Calculated properties

DFT (r2SCAN) gives Na2Cu2Si4O11·2H2O in P-1 a stiffness coefficient c24 of 1.7 GPa, a stiffness coefficient c25 of -9.8 GPa, a stiffness coefficient c26 of -18.0 GPa, a stiffness coefficient c34 of 12.1 GPa, a stiffness coefficient c35 of -12.0 GPa and a stiffness coefficient c36 of -8.9 GPa.

r2SCAN+rVV10 predicts that C₁₄H₁₅BrO in P2₁ has a V/N of 9.4 Å³/atom.